DFT results

PBEsol predicts that diffusive transport of chlorine along the Σ3[1-10](112) symmetric tilt GB in tungsten (bcc) (remark: the same calculation in r2SCAN missed its lab check; may depend on the cell's width) has a migration energy of the Cl–vacancy pair on W sites along [1-10] of 2.81 eV.